| Compound | Space group | Case | Functional | Distance between B and its nearest neighbor O in the +3 charge state [Å] | B dopant offset from the lattice site at q = +3 [Å] | Distance between B and its nearest neighbor O in the +2 charge state [Å] | B dopant offset from the lattice site at q = +2 [Å] | Distance between B and its nearest neighbor O in the +1 charge state [Å] | B dopant offset from the lattice site at q = +1 [Å] |
|---|---|---|---|---|---|---|---|---|---|
| ordered Hf0.5Zr0.5O2 | P2_1, monoclinic | B-on-Hf substitution (B_Hf), ordered alloy | DD-RSH-CAM | 1.39 | 1.14 | 1.41 | 1.15 | 1.46 | 0.99 |